DFT results

cubic perovskite TiLaO3 / r²SCAN+U / magnetization M: 0.19 Bohr magnetons per atom; vs experimental value: TiLaO3 (phase not stated): saturation moment per atom 0.0014 μB (polycrystal, 4.2 K, weak ferromagnet, approximate value)
SnMn2MgO6 (space group #146) / r²SCAN+U / magnetization M: 0.80 Bohr magnetons per atom
Yb(NH2)2 (space group I41/amd) / r2SCAN / magnetization M: 0.02 Bohr magnetons per atom
hexagonal VBaS3 (space group #194) / r2SCAN / magnetization M: 0.20 Bohr magnetons per atom